First-principles data

1. Si4CGe3 in No. 6, +3.6% uniaxial strain along [001]: GFN1-xTB (tight binding) average volume per atom 20.5 A^3/atom